Relaxed structures from a DFT study of these cases:
- a 2-atom Co cluster on β-Si3N4(10-10) with 4.5 NH2 and 4.5 NH per nm²
- a single Co adatom on β-Si3N4(10-10) with 4.5 NH2 and 4.5 NH per nm²
- a 3-atom Co cluster on β-Si3N4(10-10) with 4.5 NH2 and 4.5 NH per nm²
- a 4-atom Co cluster on β-Si3N4(10-10) with 4.5 NH2 and 4.5 NH per nm²
- a 5-atom Co cluster on β-Si3N4(10-10) with 4.5 NH2 and 4.5 NH per nm²
- a 6-atom Co cluster on β-Si3N4(10-10) with 4.5 NH2 and 4.5 NH per nm²

They can include metastable forms and reference structures, such as a clean host or a free molecule. Learned potentials proposed many of the starting structures, and made any amorphous part.

A slab (Co4H30N54Si36, net moment 8 μB), relaxed in r2SCAN+rVV10 with the first 48 atoms held:
124
Lattice="11.5584 0 0 -1.5723 11.451 0 0 0 27.6" pbc="T T F"
H 10.956 0.417 2
H 8.768 2.326 2
H 6.58 4.234 2
H 4.391 6.142 2
H 2.203 8.051 2
H 0.014 9.96 2
H 4.838 0.961 3.159
H 2.649 2.87 3.159
H 0.461 4.778 3.159
H 9.831 6.686 3.159
H 7.642 8.595 3.159
H 5.454 10.504 3.159
Si 10.872 0.317 3.477
Si 8.683 2.225 3.477
Si 6.495 4.134 3.477
Si 4.306 6.042 3.477
Si 2.118 7.951 3.477
Si -0.071 9.859 3.477
N 5.232 0.477 3.956
N 9.247 0.663 3.975
N 3.044 2.386 3.956
N 7.058 2.571 3.975
N 0.855 4.294 3.956
N 4.87 4.48 3.975
N 10.225 6.203 3.956
N 2.681 6.388 3.975
N 8.037 8.111 3.956
N 0.493 8.297 3.975
N 5.848 10.02 3.956
N 9.863 10.205 3.975
N 0.355 1.511 4.179
N 9.725 3.42 4.179
N 7.536 5.328 4.179
N 5.348 7.237 4.179
N 3.159 9.145 4.179
N 0.971 11.054 4.179
Si 1.998 1.186 4.629
Si -0.19 3.095 4.629
Si 9.18 5.004 4.629
Si 6.991 6.912 4.629
Si 4.803 8.82 4.629
Si 2.614 10.729 4.629
Si 6.138 1.516 4.997
Si 3.95 3.425 4.997
Si 1.761 5.333 4.997
Si -0.427 7.242 4.997
Si 8.943 9.15 4.997
Si 6.754 11.059 4.997
N 7.254 0.58 5.918
N 5.048 2.497 5.914
N 2.869 4.41 5.945
N 10.062 8.235 5.945
N 7.869 10.137 5.938
N 0.69 6.327 5.952
N 2.122 1.298 6.371
N -0.104 3.172 6.365
N 9.277 5.077 6.358
N 7.104 6.993 6.364
N 4.931 8.929 6.372
N 2.767 10.872 6.378
Si 3.264 0.396 7.33
Si 1.035 2.276 7.313
Si 10.377 4.158 7.331
Si 8.202 6.041 7.329
Si 6.044 7.984 7.317
Si 3.875 9.937 7.33
Si 7.434 0.797 7.62
Si 5.253 2.706 7.609
Si 2.998 4.565 7.664
Si 0.812 6.46 7.679
Si 10.181 8.348 7.667
Si 8.004 10.27 7.653
N 6.897 2.383 7.933
N 9.056 0.401 8.107
N 4.637 4.246 8.097
N 9.632 9.929 8.137
N 2.449 6.137 8.161
N 0.258 8.04 8.175
N 4.209 1.478 8.346
N 1.985 3.324 8.3
N -0.232 5.245 8.279
N 9.125 7.151 8.294
N 6.939 9.083 8.309
N 4.808 11.028 8.341
N 0.155 1.248 8.41
N 7.325 5.046 8.417
N 5.158 6.964 8.408
N 2.967 8.889 8.376
N 0.77 10.805 8.376
N 9.525 3.164 8.453
Si 10.057 1.603 8.834
Si 5.714 5.366 8.836
Si 1.335 9.225 8.849
Si -0.876 11.114 8.826
Si 3.526 7.306 8.865
H 3.559 1.948 8.974
H 5.357 10.457 8.979
H 7.302 8.632 9.139
H 1.632 3.473 9.235
Si 7.886 3.479 9.191
H 9.406 6.753 9.18
H -0.327 5.138 9.28
Co 5.859 1.252 9.755
N -1.129 10.91 10.535
N 9.884 1.427 10.599
N 5.56 5.081 10.584
N 3.476 7.058 10.574
N 1.295 8.979 10.559
Co 7.897 1.532 10.815
N 8.358 4.42 10.778
H 8.384 5.438 10.758
H 10.119 9.999 10.838
H 10.39 0.587 10.905
H 4.588 5.198 10.867
Co 6.491 3.31 10.984
H 2.58 7.344 10.959
H 0.391 8.908 10.996
H 10.338 2.205 11.074
H 6.081 5.772 11.122
H 4.19 7.576 11.075
H 1.876 9.611 11.1
H -0.426 11.264 11.171
H 9.065 4.086 11.419
Co 5.684 1.341 11.956

A slab (Co4H30N54Si36, net moment 8 μB), relaxed in r2SCAN+rVV10 with the first 48 atoms held:
124
Lattice="11.5584 0 0 -1.5723 11.451 0 0 0 27.6" pbc="T T F"
H 10.956 0.417 2
H 8.768 2.326 2
H 6.58 4.234 2
H 4.391 6.142 2
H 2.203 8.051 2
H 0.014 9.96 2
H 4.838 0.961 3.159
H 2.649 2.87 3.159
H 0.461 4.778 3.159
H 9.831 6.686 3.159
H 7.642 8.595 3.159
H 5.454 10.504 3.159
Si 10.872 0.317 3.477
Si 8.683 2.225 3.477
Si 6.495 4.134 3.477
Si 4.306 6.042 3.477
Si 2.118 7.951 3.477
Si -0.071 9.859 3.477
N 5.232 0.477 3.956
N 9.247 0.663 3.975
N 3.044 2.386 3.956
N 7.058 2.571 3.975
N 0.855 4.294 3.956
N 4.87 4.48 3.975
N 10.225 6.203 3.956
N 2.681 6.388 3.975
N 8.037 8.111 3.956
N 0.493 8.297 3.975
N 5.848 10.02 3.956
N 9.863 10.205 3.975
N 0.355 1.511 4.179
N 9.725 3.42 4.179
N 7.536 5.328 4.179
N 5.348 7.237 4.179
N 3.159 9.145 4.179
N 0.971 11.054 4.179
Si 1.998 1.186 4.629
Si -0.19 3.095 4.629
Si 9.18 5.004 4.629
Si 6.991 6.912 4.629
Si 4.803 8.82 4.629
Si 2.614 10.729 4.629
Si 6.138 1.516 4.997
Si 3.95 3.425 4.997
Si 1.761 5.333 4.997
Si -0.427 7.242 4.997
Si 8.943 9.15 4.997
Si 6.754 11.059 4.997
N 7.257 0.603 5.934
N 5.069 2.504 5.934
N 2.872 4.408 5.948
N 7.865 10.138 5.947
N 0.692 6.328 5.956
N 10.062 8.236 5.954
N 2.099 1.279 6.353
N -0.094 3.18 6.357
N 9.282 5.085 6.359
N 7.104 6.994 6.359
N 4.923 8.914 6.359
N 2.748 10.85 6.362
Si 3.22 0.358 7.298
Si 1.03 2.266 7.309
Si 10.402 4.17 7.317
Si 8.221 6.075 7.319
Si 6.04 7.983 7.313
Si 3.848 9.9 7.302
Si 7.402 0.739 7.648
Si 5.19 2.652 7.648
Si 3.001 4.543 7.675
Si 0.82 6.455 7.69
Si 10.184 8.367 7.686
Si 7.995 10.277 7.672
N 9.019 0.41 8.13
N 6.817 2.295 8.124
N 4.644 4.208 8.123
N 2.46 6.111 8.172
N 0.265 8.034 8.187
N 9.621 9.945 8.157
N 4.163 1.415 8.295
N 1.976 3.314 8.283
N -0.231 5.242 8.286
N 9.127 7.162 8.289
N 2.944 8.858 8.338
N 6.924 9.086 8.292
N 0.739 10.78 8.341
N 4.771 10.978 8.315
N 0.14 1.247 8.386
N 9.507 3.156 8.407
N 7.33 5.055 8.413
N 5.148 6.957 8.385
Si 1.336 9.241 8.839
Si 10.07 1.574 8.875
Si 7.863 3.466 8.877
Si 5.678 5.382 8.865
Si 3.509 7.309 8.866
Si -0.878 11.121 8.86
H 5.281 10.426 9.006
H 3.644 1.734 9.121
H 7.091 8.787 9.243
H 1.888 3.22 9.287
H -0.176 5.021 9.269
H 9.257 6.885 9.252
Co 5.365 0.575 9.903
N 7.668 3.14 10.536
N 5.356 5.198 10.542
N 10.011 1.268 10.565
N 3.302 7.287 10.575
N 1.306 9.198 10.606
N -0.891 10.873 10.564
H 6.89 2.559 10.847
H 5.231 4.242 10.86
H 1.663 8.292 10.932
H 0.354 9.396 10.931
H 9.091 1.417 10.964
H 3.662 6.429 10.983
H 3.76 8.076 11.036
H 9.753 11.052 10.966
H 10.69 1.771 11.125
H -0.202 11.444 11.056
H 5.924 5.703 11.209
H 8.027 3.729 11.27
Co 2.502 10.609 11.33
Co 4.195 1.354 11.681
Co 4.624 11.057 11.764

A slab (Co4H30N54Si36, net moment 8 μB), relaxed in PBEsol with the first 48 atoms held:
124
Lattice="11.5584 0 0 -1.5723 11.451 0 0 0 27.6" pbc="T T F"
H 10.956 0.417 2
H 8.768 2.326 2
H 6.58 4.234 2
H 4.391 6.142 2
H 2.203 8.051 2
H 0.014 9.96 2
H 4.838 0.961 3.159
H 2.649 2.87 3.159
H 0.461 4.778 3.159
H 9.831 6.686 3.159
H 7.642 8.595 3.159
H 5.454 10.504 3.159
Si 10.872 0.317 3.477
Si 8.683 2.225 3.477
Si 6.495 4.134 3.477
Si 4.306 6.042 3.477
Si 2.118 7.951 3.477
Si -0.071 9.859 3.477
N 5.232 0.477 3.956
N 9.247 0.663 3.975
N 3.044 2.386 3.956
N 7.058 2.571 3.975
N 0.855 4.294 3.956
N 4.87 4.48 3.975
N 10.225 6.203 3.956
N 2.681 6.388 3.975
N 8.037 8.111 3.956
N 0.493 8.297 3.975
N 5.848 10.02 3.956
N 9.863 10.205 3.975
N 0.355 1.511 4.179
N 9.725 3.42 4.179
N 7.536 5.328 4.179
N 5.348 7.237 4.179
N 3.159 9.145 4.179
N 0.971 11.054 4.179
Si 1.998 1.186 4.629
Si -0.19 3.095 4.629
Si 9.18 5.004 4.629
Si 6.991 6.912 4.629
Si 4.803 8.82 4.629
Si 2.614 10.729 4.629
Si 6.138 1.516 4.997
Si 3.95 3.425 4.997
Si 1.761 5.333 4.997
Si -0.427 7.242 4.997
Si 8.943 9.15 4.997
Si 6.754 11.059 4.997
N 7.258 0.603 5.949
N 7.872 10.142 5.947
N 5.066 2.511 5.956
N 2.885 4.433 5.968
N 0.702 6.335 5.968
N 10.061 8.229 5.953
N 4.921 8.918 6.349
N 2.108 1.282 6.369
N -0.077 3.178 6.371
N 9.303 5.095 6.367
N 7.116 6.996 6.351
N 2.719 10.833 6.352
Si 3.242 0.377 7.325
Si 1.057 2.283 7.336
Si 10.432 4.191 7.332
Si 8.247 6.102 7.322
Si 6.065 8.01 7.293
Si 3.864 9.929 7.292
Si 7.371 0.73 7.677
Si 5.197 2.64 7.686
Si 3.016 4.569 7.709
Si 0.837 6.478 7.709
Si 10.194 8.373 7.683
Si 7.999 10.259 7.674
N 9.644 9.96 8.132
N 9.013 0.39 8.168
N 6.844 2.316 8.156
N 4.658 4.216 8.185
N 2.481 6.154 8.25
N 0.272 8.057 8.181
N 4.144 1.445 8.333
N 1.974 3.349 8.327
N -0.195 5.249 8.307
N 5.166 6.966 8.344
N 9.16 7.165 8.3
N 2.947 8.902 8.338
N 6.968 9.056 8.285
N 4.74 10.999 8.29
N 9.531 3.164 8.436
N 7.355 5.082 8.427
N 0.773 10.813 8.423
N 0.164 1.256 8.453
Si 10.075 1.578 8.864
Si 7.876 3.498 8.883
Si 5.705 5.415 8.865
Si 3.57 7.381 8.851
Si 1.338 9.232 8.873
Si -0.868 11.105 8.886
H 4.487 0.998 9.187
H 2.3 2.916 9.192
H -0.062 4.96 9.274
H 8.983 7.142 9.302
H 6.882 8.984 9.322
H 4.806 10.798 9.315
N 9.775 1.279 10.599
N 7.711 3.263 10.59
N 5.454 5.371 10.587
N 3.77 7.608 10.605
N 1.361 9.005 10.598
N -1.05 10.774 10.569
Co 6.894 11.147 10.7
H 7.149 2.482 10.946
Co 5.106 9.105 10.912
H 9.605 10.412 10.91
H 9.249 2.087 10.988
H 5.498 4.442 11.005
H 4.144 6.728 11.01
H 2.848 7.864 11.013
H 0.425 9.134 10.997
H 10.624 1.093 11.139
H 6.065 6.009 11.114
H 1.993 9.677 11.057
H 7.798 4.029 11.254
H -0.524 11.264 11.29
Co 7 9.364 11.871
Co 5.116 11.008 11.878

A slab (Co4H30N54Si36, net moment 8 μB), relaxed in rev-vdW-DF2 with the first 48 atoms held:
124
Lattice="11.5584 0 0 -1.5723 11.451 0 0 0 27.6" pbc="T T F"
H 10.956 0.417 2
H 8.768 2.326 2
H 6.58 4.234 2
H 4.391 6.142 2
H 2.203 8.051 2
H 0.014 9.96 2
H 4.838 0.961 3.159
H 2.649 2.87 3.159
H 0.461 4.778 3.159
H 9.831 6.686 3.159
H 7.642 8.595 3.159
H 5.454 10.504 3.159
Si 10.872 0.317 3.477
Si 8.683 2.225 3.477
Si 6.495 4.134 3.477
Si 4.306 6.042 3.477
Si 2.118 7.951 3.477
Si -0.071 9.859 3.477
N 5.232 0.477 3.956
N 9.247 0.663 3.975
N 3.044 2.386 3.956
N 7.058 2.571 3.975
N 0.855 4.294 3.956
N 4.87 4.48 3.975
N 10.225 6.203 3.956
N 2.681 6.388 3.975
N 8.037 8.111 3.956
N 0.493 8.297 3.975
N 5.848 10.02 3.956
N 9.863 10.205 3.975
N 0.355 1.511 4.179
N 9.725 3.42 4.179
N 7.536 5.328 4.179
N 5.348 7.237 4.179
N 3.159 9.145 4.179
N 0.971 11.054 4.179
Si 1.998 1.186 4.629
Si -0.19 3.095 4.629
Si 9.18 5.004 4.629
Si 6.991 6.912 4.629
Si 4.803 8.82 4.629
Si 2.614 10.729 4.629
Si 6.138 1.516 4.997
Si 3.95 3.425 4.997
Si 1.761 5.333 4.997
Si -0.427 7.242 4.997
Si 8.943 9.15 4.997
Si 6.754 11.059 4.997
N 7.871 10.14 5.948
N 7.255 0.6 5.951
N 5.065 2.508 5.959
N 2.882 4.429 5.971
N 0.7 6.331 5.971
N 10.06 8.227 5.957
N 2.105 1.28 6.373
N -0.083 3.18 6.375
N 9.297 5.096 6.372
N 7.11 6.998 6.357
N 4.915 8.915 6.355
N 2.715 10.829 6.358
Si 3.243 0.38 7.334
Si 1.057 2.286 7.343
Si 10.431 4.195 7.341
Si 8.246 6.107 7.332
Si 6.064 8.016 7.306
Si 3.865 9.933 7.306
Si 7.384 0.741 7.679
Si 5.206 2.648 7.691
Si 3.024 4.577 7.713
Si 0.842 6.485 7.714
Si 10.198 8.384 7.689
Si 8.007 10.277 7.675
N 9.034 0.416 8.146
N 9.653 9.974 8.14
N 6.856 2.328 8.161
N 4.669 4.229 8.18
N 0.281 8.069 8.179
N 4.157 1.448 8.328
N 1.977 3.36 8.321
N -0.2 5.264 8.311
N 2.489 6.165 8.252
N 9.16 7.176 8.311
N 6.975 9.071 8.29
N 4.761 11.001 8.293
N 5.176 6.983 8.383
N 2.959 8.918 8.382
N 0.172 1.271 8.477
N 9.538 3.18 8.465
N 7.361 5.096 8.451
N 0.783 10.826 8.453
Si 10.079 1.588 8.883
Si 7.881 3.509 8.905
Si 5.708 5.421 8.886
Si 3.572 7.386 8.882
Si 1.339 9.239 8.895
Si -0.862 11.118 8.908
H 4.393 1.08 9.251
H 2.138 3.051 9.279
H -0.194 5.078 9.312
H 8.937 7.194 9.306
H 6.881 8.998 9.318
H 4.782 10.828 9.314
N 9.788 1.279 10.629
N 7.708 3.277 10.613
N 5.438 5.331 10.607
N 3.743 7.574 10.648
N 1.321 8.975 10.618
N -1.049 10.795 10.592
Co 6.887 11.141 10.859
H 9.29 2.088 11.036
H 7.14 2.51 10.982
H 5.451 4.389 10.995
H 0.376 9.027 11.004
Co 5.083 9.084 11.038
H 9.639 10.391 10.956
H 4.104 6.696 11.053
H 2.823 7.818 11.055
H 1.905 9.648 11.13
H 10.647 1.088 11.15
H 6.046 5.938 11.169
H 7.811 4.043 11.273
H -0.483 11.233 11.315
Co 6.995 9.321 12.012
Co 5.067 11.008 12.014

A slab (Co4H30N54Si36, net moment 8 μB), relaxed in PBEsol with the first 48 atoms held:
124
Lattice="11.5584 0 0 -1.5723 11.451 0 0 0 27.6" pbc="T T F"
H 10.956 0.417 2
H 8.768 2.326 2
H 6.58 4.234 2
H 4.391 6.142 2
H 2.203 8.051 2
H 0.014 9.96 2
H 4.838 0.961 3.159
H 2.649 2.87 3.159
H 0.461 4.778 3.159
H 9.831 6.686 3.159
H 7.642 8.595 3.159
H 5.454 10.504 3.159
Si 10.872 0.317 3.477
Si 8.683 2.225 3.477
Si 6.495 4.134 3.477
Si 4.306 6.042 3.477
Si 2.118 7.951 3.477
Si -0.071 9.859 3.477
N 5.232 0.477 3.956
N 9.247 0.663 3.975
N 3.044 2.386 3.956
N 7.058 2.571 3.975
N 0.855 4.294 3.956
N 4.87 4.48 3.975
N 10.225 6.203 3.956
N 2.681 6.388 3.975
N 8.037 8.111 3.956
N 0.493 8.297 3.975
N 5.848 10.02 3.956
N 9.863 10.205 3.975
N 0.355 1.511 4.179
N 9.725 3.42 4.179
N 7.536 5.328 4.179
N 5.348 7.237 4.179
N 3.159 9.145 4.179
N 0.971 11.054 4.179
Si 1.998 1.186 4.629
Si -0.19 3.095 4.629
Si 9.18 5.004 4.629
Si 6.991 6.912 4.629
Si 4.803 8.82 4.629
Si 2.614 10.729 4.629
Si 6.138 1.516 4.997
Si 3.95 3.425 4.997
Si 1.761 5.333 4.997
Si -0.427 7.242 4.997
Si 8.943 9.15 4.997
Si 6.754 11.059 4.997
N 7.261 0.607 5.938
N 5.068 2.505 5.943
N 2.874 4.412 5.957
N 0.694 6.331 5.962
N 10.063 8.239 5.959
N 7.868 10.141 5.952
N 2.102 1.276 6.356
N -0.086 3.182 6.363
N 9.287 5.086 6.366
N 7.112 6.996 6.366
N 4.935 8.924 6.368
N 2.753 10.85 6.366
Si 3.228 0.366 7.311
Si 1.043 2.272 7.321
Si 10.413 4.177 7.33
Si 8.231 6.08 7.335
Si 6.05 7.989 7.325
Si 3.854 9.91 7.315
Si 7.415 0.753 7.653
Si 5.19 2.651 7.665
Si 3.006 4.548 7.69
Si 0.828 6.463 7.7
Si 10.192 8.373 7.696
Si 8.008 10.287 7.679
N 9.034 0.421 8.138
N 6.828 2.306 8.127
N 4.651 4.214 8.149
N 2.469 6.122 8.19
N 0.272 8.042 8.198
N 9.63 9.952 8.172
N 4.181 1.406 8.306
N 1.977 3.324 8.305
N -0.233 5.257 8.31
N 9.123 7.176 8.319
N 6.925 9.1 8.327
N 0.155 1.255 8.411
N 9.52 3.167 8.438
N 5.161 6.965 8.409
N 2.953 8.868 8.359
N 0.75 10.787 8.365
N 4.811 10.965 8.351
N 7.346 5.064 8.45
Si 10.084 1.581 8.902
Si 7.871 3.468 8.907
Si 5.688 5.387 8.896
Si 3.519 7.318 8.896
Si 1.344 9.247 8.87
H 5.442 10.328 8.877
Si -0.866 11.127 8.892
H 9.373 6.803 9.236
H 7.246 8.683 9.203
H 3.789 1.587 9.273
H 2.038 3.094 9.301
H -0.07 4.944 9.267
Co 5.468 0.513 9.898
N 10.021 1.268 10.6
N 7.645 3.096 10.561
N 5.35 5.208 10.582
N 3.317 7.309 10.612
N 1.289 9.174 10.641
N -0.878 10.875 10.6
H 6.859 2.471 10.818
H 5.215 4.236 10.88
H 9.084 1.459 10.977
H 3.751 6.467 11.016
H 1.668 8.256 10.955
H 0.317 9.377 10.951
H 9.767 11.126 11.002
H 10.701 1.8 11.149
H 3.732 8.148 11.054
H -0.136 11.42 11.076
H 5.961 5.684 11.246
H 7.957 3.683 11.33
Co 2.459 10.604 11.307
Co 4.123 1.273 11.503
Co 4.477 11.114 11.771

A slab (Co4H30N54Si36, net moment 8 μB), relaxed in rev-vdW-DF2 with the first 48 atoms held:
124
Lattice="11.5584 0 0 -1.5723 11.451 0 0 0 27.6" pbc="T T F"
H 10.956 0.417 2
H 8.768 2.326 2
H 6.58 4.234 2
H 4.391 6.142 2
H 2.203 8.051 2
H 0.014 9.96 2
H 4.838 0.961 3.159
H 2.649 2.87 3.159
H 0.461 4.778 3.159
H 9.831 6.686 3.159
H 7.642 8.595 3.159
H 5.454 10.504 3.159
Si 10.872 0.317 3.477
Si 8.683 2.225 3.477
Si 6.495 4.134 3.477
Si 4.306 6.042 3.477
Si 2.118 7.951 3.477
Si -0.071 9.859 3.477
N 5.232 0.477 3.956
N 9.247 0.663 3.975
N 3.044 2.386 3.956
N 7.058 2.571 3.975
N 0.855 4.294 3.956
N 4.87 4.48 3.975
N 10.225 6.203 3.956
N 2.681 6.388 3.975
N 8.037 8.111 3.956
N 0.493 8.297 3.975
N 5.848 10.02 3.956
N 9.863 10.205 3.975
N 0.355 1.511 4.179
N 9.725 3.42 4.179
N 7.536 5.328 4.179
N 5.348 7.237 4.179
N 3.159 9.145 4.179
N 0.971 11.054 4.179
Si 1.998 1.186 4.629
Si -0.19 3.095 4.629
Si 9.18 5.004 4.629
Si 6.991 6.912 4.629
Si 4.803 8.82 4.629
Si 2.614 10.729 4.629
Si 6.138 1.516 4.997
Si 3.95 3.425 4.997
Si 1.761 5.333 4.997
Si -0.427 7.242 4.997
Si 8.943 9.15 4.997
Si 6.754 11.059 4.997
N 7.258 0.603 5.943
N 5.068 2.504 5.943
N 2.874 4.409 5.958
N 0.693 6.328 5.965
N 10.063 8.236 5.963
N 7.866 10.139 5.957
N 2.099 1.279 6.365
N -0.094 3.18 6.367
N 9.282 5.087 6.369
N 7.102 6.994 6.369
N 4.923 8.914 6.371
N 2.75 10.852 6.375
Si 3.228 0.369 7.323
Si 1.039 2.276 7.33
Si 10.411 4.181 7.337
Si 8.229 6.086 7.34
Si 6.048 7.993 7.336
Si 3.856 9.91 7.328
Si 7.418 0.758 7.661
Si 5.206 2.669 7.662
Si 3.014 4.559 7.691
Si 0.834 6.472 7.705
Si 10.199 8.383 7.702
Si 8.01 10.293 7.689
N 9.039 0.431 8.149
N 6.841 2.324 8.122
N 4.662 4.23 8.142
N 2.479 6.133 8.189
N 0.283 8.055 8.202
N 9.64 9.966 8.173
N 4.178 1.43 8.328
N 1.991 3.326 8.309
N -0.218 5.256 8.31
N 9.137 7.178 8.315
N 6.932 9.102 8.32
N 4.787 10.994 8.349
N 0.159 1.27 8.441
N 5.168 6.98 8.443
N 2.964 8.882 8.399
N 0.759 10.803 8.4
N 9.526 3.181 8.461
N 7.351 5.08 8.469
Si 10.083 1.592 8.926
Si 7.875 3.482 8.922
Si 5.692 5.397 8.917
Si 3.521 7.323 8.922
Si 1.348 9.255 8.9
Si -0.865 11.136 8.913
H 5.314 10.425 9.028
H 3.649 1.751 9.159
H 1.882 3.243 9.321
H -0.186 5.05 9.307
H 9.247 6.913 9.292
H 7.107 8.793 9.277
Co 5.372 0.567 9.953
N 10.004 1.266 10.624
N 7.653 3.12 10.58
N 5.348 5.188 10.598
N 3.291 7.273 10.636
N -0.908 10.862 10.621
N 1.274 9.168 10.674
H 6.865 2.52 10.864
H 5.221 4.218 10.902
H 9.069 1.422 11.008
H 3.658 6.404 11.037
H 1.624 8.245 10.989
H 0.304 9.365 10.98
H 9.723 11.053 11.012
H 3.73 8.072 11.12
H -0.21 11.42 11.138
H 10.678 1.778 11.197
H 7.992 3.707 11.336
H 5.918 5.688 11.28
Co 2.468 10.586 11.411
Co 4.148 1.28 11.654
Co 4.542 11.022 11.761

A slab (Co5H30N54Si36, net moment 9 μB), relaxed in r2SCAN+rVV10 with the first 48 atoms held:
125
Lattice="11.5584 0 0 -1.5723 11.451 0 0 0 27.6" pbc="T T F"
H 10.956 0.417 2
H 8.768 2.326 2
H 6.58 4.234 2
H 4.391 6.142 2
H 2.203 8.051 2
H 0.014 9.96 2
H 4.838 0.961 3.159
H 2.649 2.87 3.159
H 0.461 4.778 3.159
H 9.831 6.686 3.159
H 7.642 8.595 3.159
H 5.454 10.504 3.159
Si 10.872 0.317 3.477
Si 8.683 2.225 3.477
Si 6.495 4.134 3.477
Si 4.306 6.042 3.477
Si 2.118 7.951 3.477
Si -0.071 9.859 3.477
N 5.232 0.477 3.956
N 9.247 0.663 3.975
N 3.044 2.386 3.956
N 7.058 2.571 3.975
N 0.855 4.294 3.956
N 4.87 4.48 3.975
N 10.225 6.203 3.956
N 2.681 6.388 3.975
N 8.037 8.111 3.956
N 0.493 8.297 3.975
N 5.848 10.02 3.956
N 9.863 10.205 3.975
N 0.355 1.511 4.179
N 9.725 3.42 4.179
N 7.536 5.328 4.179
N 5.348 7.237 4.179
N 3.159 9.145 4.179
N 0.971 11.054 4.179
Si 1.998 1.186 4.629
Si -0.19 3.095 4.629
Si 9.18 5.004 4.629
Si 6.991 6.912 4.629
Si 4.803 8.82 4.629
Si 2.614 10.729 4.629
Si 6.138 1.516 4.997
Si 3.95 3.425 4.997
Si 1.761 5.333 4.997
Si -0.427 7.242 4.997
Si 8.943 9.15 4.997
Si 6.754 11.059 4.997
N 5.061 2.504 5.94
N 10.062 8.232 5.944
N 7.877 10.152 5.946
N 7.254 0.599 5.952
N 2.876 4.423 5.952
N 0.7 6.325 5.956
N 9.29 5.097 6.35
N 7.096 6.99 6.343
N 2.113 1.273 6.363
N -0.07 3.193 6.361
N 4.902 8.901 6.352
N 2.723 10.818 6.361
Si 3.235 0.362 7.317
Si 1.055 2.28 7.312
Si 10.419 4.194 7.306
Si 8.225 6.086 7.302
Si 6.05 7.994 7.288
Si 3.858 9.911 7.306
Si 7.379 0.724 7.681
Si 5.183 2.628 7.662
Si 3.008 4.558 7.681
Si 0.825 6.46 7.687
Si 10.171 8.344 7.672
Si 7.985 10.272 7.676
N 6.816 2.299 8.146
N 4.642 4.205 8.127
N 0.259 8.033 8.148
N 9.629 9.934 8.147
N 9.02 0.409 8.179
N 2.473 6.142 8.204
N 6.946 9.065 8.25
N 4.15 1.42 8.314
N 1.978 3.338 8.286
N -0.213 5.247 8.281
N 9.133 7.144 8.271
N 4.759 10.973 8.308
N 0.156 1.242 8.388
N 9.506 3.166 8.366
N 7.322 5.053 8.368
N 5.157 6.953 8.353
N 2.946 8.89 8.376
N 0.764 10.781 8.406
Si 10.08 1.603 8.848
Si 7.869 3.483 8.834
Si 5.69 5.381 8.828
Si 3.552 7.345 8.845
Si 1.313 9.196 8.848
Si -0.874 11.113 8.83
H 4.561 0.934 9.101
H 2.149 3.028 9.231
H 5.04 10.577 9.207
H -0.43 5.259 9.268
H 8.936 7.162 9.279
H 6.945 8.908 9.266
N 7.759 3.213 10.54
N 5.4 5.206 10.523
N 10.086 1.472 10.586
N 3.687 7.441 10.612
N 1.213 8.933 10.553
N -1.11 10.883 10.581
H 11.379 0.163 10.928
H 6.876 2.863 10.88
H 5.196 4.274 10.85
H 0.323 8.622 10.936
Co 9.159 9.339 10.945
H 9.165 1.712 10.951
H 10.713 2.166 10.988
H 3.954 6.524 10.982
H 2.803 7.756 11.016
H 8.08 3.957 11.149
Co 5.352 8.514 11.106
H -0.267 10.871 11.14
H 6.044 5.675 11.156
H 1.669 9.578 11.185
Co 6.889 10.092 11.444
Co 9.529 7.185 11.635
Co 7.51 7.984 11.806
